According to r2SCAN+rVV10 shifted to the HSE06 gap, CsTlSiTe2S (space group C2/m) has a refractive index at 589 nm for light polarized along b of 2.64, a n(589 nm) at 9° from c of 2.75 and a refractive index at 589 nm nearly parallel to a* of 2.80.